Simulation summary

compound, system, functional, remark, result
gaseous Mo(N(CH3)2)3(SiHCl2), -, ωB97M-V//ωB97X-D3(BJ), -, spin-splitting energy E(S = 1) − E(S = 0) 5.2 kJ/mol
gaseous Ni(NH2)2Cl2, -, PBE0-D3(BJ)//ωB97X-V, "spin-contaminated; a species has a lower, rearranged form", spin-splitting energy E(S = 1) − E(S = 0) 4.5 kJ/mol; energy of the quintet relative to the singlet 28.7 kJ/mol
gaseous Ni(NH2NH)(EtCp), -, PBE0-D3(BJ)//ωB97X-D3(BJ), -, spin-splitting energy E(S = 1) − E(S = 0) 13.9 kJ/mol
gaseous Ni(Me-amd)(HCOO), "Me-amd: N,N'-dimethylacetamidinate", PW6B95-D3(BJ)//ωB97X-D3(BJ), spin-contaminated, spin-splitting energy E(S = 1) − E(S = 0) 9.0 kJ/mol
gaseous Rh(OH)2Cl, -, PBE0-D3(BJ)//ωB97X-D3(BJ), -, spin-splitting energy E(S = 1) − E(S = 0) 11.7 kJ/mol
gaseous NiH(SH)Cl2, -, PBE0-D3(BJ)//ωB97X-D3(BJ), "spin-contaminated; a species has a lower, rearranged form", spin-splitting energy E(S = 1) − E(S = 0) 0.7 kJ/mol